Simulation summary

| Formula | Symmetry | Theory | G_iso [GPa] | Young's modulus of a randomly oriented polycrystal [GPa] | ν (polycrystalline) | Elastic stiffness coefficient c11 [GPa] | Elastic stiffness coefficient c12 [GPa] | Elastic stiffness coefficient c13 [GPa] | measured |
|---|---|---|---|---|---|---|---|---|---|
| skutterudite PrRu4P12 | - | r2SCAN+D3 | 113 | 282 | 0.240 | 329 | 106 | 106 | - |
| Ti4Ni2O | Fd-3m, cubic | r2SCAN+D4 | 102 | 255 | 0.257 | 307 | 109 | 109 | Ti4Ni2O (phase not stated): Young's modulus 261.9 GPa (reaction phase in brazed joint, nanoindentation) |
| YAP (YAlO3) | - | revTPSS | 119 | 297 | 0.251 | 295 | 128 | 129 | - |
| beta-FeB | - | r2SCAN+rVV10 | 167 | 408 | 0.219 | 364 | 180 | 127 | Young's modulus 343 GPa (298 K), Poisson's ratio 0.15 |